r2SCAN + T-matrix and Boltzmann transport run on rhombohedral ZnInGaO4 (R3m), La_Zn defect, ordered model, charge +1, no free-carrier scattering, 1e20 defects/cm³ (remark: this method missed its lab check on dopants that give free carriers; the defect's scattering is probably a little low; the real, disordered material conducts heat much less well) finished: mean phonon-defect scattering rate from the force-constant change alone (0.5 THz) = 0.28 ns⁻¹, mean phonon-defect scattering rate from the force-constant change alone (1 THz) = 5.1 ns⁻¹, mean phonon-defect scattering rate from the force-constant change alone (1.5 THz) = 71 ns⁻¹, mean phonon-defect scattering rate from the force-constant change alone (2 THz) = 190 ns⁻¹, mean phonon-defect scattering rate from the force-constant change alone (3 THz) = 82 ns⁻¹, mean phonon-defect scattering rate from the force-constant change alone (4 THz) = 41 ns⁻¹
r2SCAN+rVV10 run on isolated Cu adatom on Cu(111) with 0.25 ML of Zr substituted into the surface layer (remark: the added element's arrangement is assumed) finished: distance to the nearest Cu atom (at the easiest hop's saddle) = 2.27 Å, height above the clean surface's outermost atom (at the easiest hop's saddle) = 1.51 Å, Bader charge (at the easiest hop's saddle) = -0.40 e, magnitude of its Hirshfeld spin moment (at the easiest hop's saddle) = 0.00 μB
optB86b-vdW on r2SCAN geometries run on tetragonal TiAl3 (I4/mmm), Co_Al defect, the lowest of the inequivalent sites (remark: not checked against measurements) finished: solution energy (against bulk Co and bulk Al) = 0.88 eV
r2SCAN ΔSCF on r2SCAN+rVV10 geometries run on hydroxyl-covered monoclinic ZrO2(-111) with a bridging OH density of 4.5 × 10¹⁴ cm⁻², surface O atom (bonded to 3 Zr, and to Zr of the adsorbate; 0.9 Å below the adsorbate-free surface's top heavy atom) beside the adsorbed product of the step O-H* + Zr(NMe2)4 → O-Zr(NMe2)3* + HNMe2, coverage 0.75 per nm² (remark: its lab check passed, but had no case like this; the product may have lower forms) finished: core-level O 1s binding energy (from the vacuum level of the adsorbate-free surface, calibrated to one measured line) = 534.57 eV, core-level O 1s binding-energy shift (relative to the substrate's own line) = -0.09 eV, initial-state part of the O 1s shift (relative to the substrate's own line) = -0.02 eV, final-state (screening) part of the O 1s shift (relative to the substrate's own line) = -0.07 eV
r2SCAN on r2SCAN+rVV10 geometries run on a-SiO2 (normal density, bond-switching model), reaction Si-O + NH3 → Si-NH2 + H-O of one molecule with one Si-O bond, mean over 3 typical bonds (remark: barely checked against measurements; the glass is a bond-switching model; probably about 0.2 eV too low, to judge by coupled cluster on molecules; at some sites the attacked bond doesn't fully break) finished: transition-state energy (relative to the free gas and the empty glass) = 2.11 eV
r2SCAN+rVV10 run on Al(111) with its terrace covered by 3.6 I per nm², etch step *AlI + *I → AlI2(g) (the Al is an adatom, and takes I from the terrace), 1.10 nm² cell (remark: not checked against measurements; other bonds change too; the open-shell product is less sure) finished: desorption energy of the gaseous product = 2.52 eV
transition-state theory on optB88-vdW//r2SCAN+rVV10 run on amorphous HfO2 with 6.7×10¹⁴ OH/cm², tetrakis(dimethylamido)hafnium adsorbed on a full inhibitor layer of acetylacetone (enol) (bound by Hacac + OH* → C5H7O2* + H2O; 3.3 per nm²), less one molecule per cell,, 1.19 nm² cell, gas at 10 Pa (remark: not checked against measurements; one patch of a glass that a learned potential made; with estimated vibrations) finished: log10 of the equilibrium fractional coverage by the intact molecule, ignoring reactions (250 °C) = -6.5
PBEsol + transition-state theory with r2SCAN vibrations run on hexagonal Pd2Si (P-62m), 0.2 at.% excess Pd (remark: the same calculation in r2SCAN missed its lab check on diffusion in compounds; may not be converged with the cell's size; the crystal distorts easily, so it may depend on the cell; a lower path may exist) finished: Arrhenius activation energy at 300 °C of the net-transport (not tracer) diffusivity of Pd (along c) = 0.72 eV
HSE06 ΔSCF on r2SCAN+rVV10 geometries run on OH/H-terminated Si(100)-(2×1) (one of each per dimer, all OH on the same side of the dimer row), surface Si atom (bonded to O and 2 Si, and to F of the adsorbate; 1.5 Å below the adsorbate-free surface's top heavy atom) beside reacted hexafluorobutadiene (split into C4F5 (on Si) and F (on Si)), coverage 0.85 per nm² (remark: its lab check passed, but had no case like this; other products may be lower) finished: core-level Si 2p3/2 binding energy (from the vacuum level of the adsorbate-free surface, calibrated to one measured line) = 105.65 eV, core-level Si 2p3/2 binding-energy shift (relative to the substrate's own line) = 1.97 eV
RPBE//rev-vdW-DF2 run on reaction ZrI2* → ZrI* + I* on Si-terminated ZrSi2(021) (axes c < a < b) finished: activation barrier from the adsorbed reactant = 0.52 eV
ωB97M-V//ωB97X-D3(BJ) run on gas-phase fragmentation of MoBr4⁺ to Br⁺ and neutral MoBr3 (remark: not checked against measurements) finished: dissociation energy at 0 K = 5.72 eV
optB88-vdW//rev-vdW-DF2 run on CFCO(a) → CF(a) + CO(a) on the ruthenium (0001) surface (remark: the same calculation in rev-vdW-DF2 missed its lab check) finished: activation barrier from the adsorbed reactant = 0.25 eV
HSE06 (partly with r2SCAN force constants) + T-matrix and Boltzmann transport run on wurtzite ZnO, Ti_Zn defect, charge +2, no free-carrier scattering, 1e20 defects/cm³ (remark: the same calculation in r2SCAN missed its lab check on dopants that give free carriers) finished: mean phonon-defect scattering rate from the mass change alone (1.5 THz) = 0.058 ns⁻¹, mean phonon-defect scattering rate from the mass change alone (2 THz) = 0.19 ns⁻¹, mean phonon-defect scattering rate from the mass change alone (3 THz) = 2.1 ns⁻¹, mean phonon-defect scattering rate from the mass change alone (4 THz) = 5.8 ns⁻¹
ωB97M-V without VV10//ωB97X-D3(BJ) run on gaseous LiI, name: lithium iodide (remark: not checked against measurements) finished: mean static electronic polarizability = 7.70 Å³
HSE06 (relaxed in HSE06) + transition-state theory with r2SCAN prefactors run on interstitial H in amorphous Ga-Zn oxide (Ga:Zn = 1:2), 156-atom sample no. 7 (remark: a learned potential made the glass; the activation energy is too high, to judge by measurements) finished: log10 of the defect's diffusivity in cm²/s (at 100 °C, Fermi level at the conduction band minimum, with trapping at charge -1) = -20.7, log10 of the defect's diffusivity in cm²/s (at 200 °C, Fermi level at the conduction band minimum, with trapping at charge -1) = -16.6, log10 of the defect's diffusivity in cm²/s (at 300 °C, Fermi level at the conduction band minimum, with trapping at charge -1) = -13.9, log10 of the defect's diffusivity in cm²/s (at 400 °C, Fermi level at the conduction band minimum, with trapping at charge -1) = -12.0
a collision-limit estimate on CCSD(T)//PBE0-D3(BJ) run on gas-phase reaction Pd(allyl)(hfac) → Pd(allyl) + hfac, hfac: hexafluoroacetylacetonato (remark: not checked against measurements) finished: log10 of an upper bound on the high-pressure rate constant in s⁻¹ (200 °C) = -27.0, log10 of an upper bound on the high-pressure rate constant in s⁻¹ (300 °C) = -18.5, log10 of an upper bound on the high-pressure rate constant in s⁻¹ (400 °C) = -12.5